First-principles data

Ir4Y5Ge10 (P4/mbm); DFT (r2SCAN); NN Ir–Ge separation: 2.45 Å; smallest germanium–germanium separation d_min: 2.47 Å; NN Y–Ge separation: 2.91 Å
Zn3Pd (I4/mmm); DFT (r2SCAN); NN Pd–Zn separation: 2.68 Å; smallest zinc–zinc separation d_min: 2.69 Å
Na2NiPuO6 (P21/c); r2SCAN+U; NN Ni–O separation: 1.89 Å; NN Pu–O separation: 1.90 Å; NN Na–O separation: 2.35 Å
PtPd3Hf2 (P4mm); DFT (r2SCAN); NN Hf–Pt separation: 2.77 Å; NN Hf–Pd separation: 2.78 Å; smallest palladium–palladium separation d_min: 2.79 Å; NN Pd–Pt separation: 2.82 Å
Rb2CdNiCl6 (R-3m); r2SCAN+U+rVV10; NN Ni–Cl separation: 2.40 Å; NN Cd–Cl separation: 2.57 Å; NN Rb–Cl separation: 3.53 Å
USrRb2Se4 (P2/m); r2SCAN+rVV10; NN U–Se separation: 2.81 Å; NN Sr–Se separation: 3.08 Å; NN Rb–Se separation: 3.35 Å
Au2SrBaSb2 (P-3m1); r2SCAN+rVV10; NN Au–Sb separation: 2.74 Å; NN Sr–Au separation: 3.43 Å; NN Ba–Sb separation: 3.58 Å
RhSi3P3 (P1); DFT (r2SCAN); smallest phosphorus–phosphorus separation d_min: 2.21 Å; NN Si–P separation: 2.26 Å; NN Rh–Si separation: 2.36 Å
Pd2SrAsP (I4mm); DFT (r2SCAN); NN As–P separation: 2.40 Å; NN Pd–P separation: 2.46 Å; NN Sr–As separation: 3.25 Å
AuCuAg2O4 (Immm); r2SCAN+rVV10; NN Cu–O separation: 1.82 Å; NN Au–O separation: 1.99 Å; NN Ag–O separation: 2.06 Å
RhCoAs2 (P21/m); DFT (r2SCAN); NN Co–As separation: 2.30 Å; NN Rh–As separation: 2.45 Å
Ga3Rh4La2Ca (P-4m2); DFT (r2SCAN); NN Rh–Ga separation: 2.48 Å; NN Ca–Rh separation: 2.72 Å; NN La–Rh separation: 3.26 Å
LaNi2Zn (R-3m); DFT (r2SCAN); NN Ni–Zn separation: 2.45 Å; NN La–Ni separation: 2.75 Å
In2MgSc5 (Amm2); DFT (r2SCAN); NN Sc–In separation: 3.10 Å; NN Sc–Mg separation: 3.13 Å; smallest scandium–scandium separation d_min: 3.13 Å
Ga4Pt3IrLa2 (P-4m2); DFT (r2SCAN); NN Pt–Ga separation: 2.51 Å; NN Ir–Ga separation: 2.52 Å; NN La–Pt separation: 3.28 Å
PtRhY2 (Pmc21); DFT (r2SCAN); NN Y–Rh separation: 2.81 Å; NN Rh–Pt separation: 2.85 Å
Ag2GeSbSe4 (Pmn21); r2SCAN+rVV10; NN Ge–Se separation: 2.59 Å; NN Sb–Se separation: 2.71 Å; NN Ag–Se separation: 2.79 Å
C4H6Ag2F6O7S2 (P-1); r2SCAN+rVV10; NN H–O separation: 0.98 Å; NN H–C separation: 1.09 Å; NN C–F separation: 1.33 Å; NN O–S separation: 1.45 Å; NN Ag–O separation: 2.39 Å
Pt4La2B (P21/m); DFT (r2SCAN); NN Pt–B separation: 2.04 Å; NN La–B separation: 2.85 Å; NN La–Pt separation: 3.05 Å
HgIr2Lu3 (P4/mmm); DFT (r2SCAN); NN Lu–Ir separation: 2.87 Å; NN Lu–Hg separation: 3.15 Å
PdRhY3 (P-1); DFT (r2SCAN); NN Y–Rh separation: 2.84 Å; NN Y–Pd separation: 2.87 Å
InNi3La2Si4 (P-4m2); DFT (r2SCAN); NN Ni–Si separation: 2.35 Å; NN In–Si separation: 2.60 Å; NN La–Si separation: 3.14 Å
La2YCBi (P4/mmm); r2SCAN+rVV10; NN Y–C separation: 2.45 Å; NN La–C separation: 2.61 Å; NN La–Bi separation: 3.58 Å
Fr2KGdBr6 (Fm-3m); r2SCAN+rVV10; NN Gd–Br separation: 2.79 Å; NN K–Br separation: 3.06 Å; NN Fr–Br separation: 4.14 Å
PuInTlCl6 (Pc); r2SCAN+U; NN Pu–Cl separation: 2.61 Å; NN In–Cl separation: 3.21 Å; NN Tl–Cl separation: 3.21 Å
C13H14N2O3S (P-1); r2SCAN+rVV10; NN H–O separation: 0.99 Å; NN H–N separation: 1.02 Å; NN C–H separation: 1.08 Å; NN C–O separation: 1.23 Å; NN C–N separation: 1.33 Å; smallest carbon–carbon separation d_min: 1.36 Å
PtSrN (P42/mmc); DFT (r2SCAN); NN Pt–N separation: 1.91 Å; NN Sr–N separation: 2.71 Å
Zn9Ag2Mg (P6/mmm); DFT (r2SCAN); NN Ag–Zn separation: 2.51 Å; smallest zinc–zinc separation d_min: 2.62 Å; smallest magnesium–magnesium separation d_min: 2.85 Å
TaHf5C4 (C2/m); DFT (r2SCAN); NN Hf–C separation: 2.22 Å; NN Ta–C separation: 2.26 Å
LaRuGeO (P4/nmm); r2SCAN+rVV10; NN Ru–Ge separation: 2.39 Å; NN La–O separation: 2.41 Å
MgH4C4O6 (I222); DFT (r2SCAN); NN H–O separation: 0.98 Å; NN H–C separation: 1.09 Å; NN C–O separation: 1.25 Å; NN Mg–O separation: 2.04 Å
NiZnSi2O6 (C2/c); r2SCAN+U; NN Si–O separation: 1.61 Å; NN Zn–O separation: 1.93 Å; NN Ni–O separation: 2.03 Å